formula  space group  functional  result
Zr2Ge  I4/mcm  r2SCAN  volumetric mass density 7.05 g/cm^3; ΔE vs. competing phases -25 meV atom⁻¹; cohesive energy per atom 5.89 eV/atom; DOS(E_F) 0.45 per eV per atom
Ge2S  Cmcm  r2SCAN+D4  volumetric mass density 4.24 g/cm^3; ΔE vs. competing phases 76 meV atom⁻¹; DOS(E_F) 0.00 per eV per atom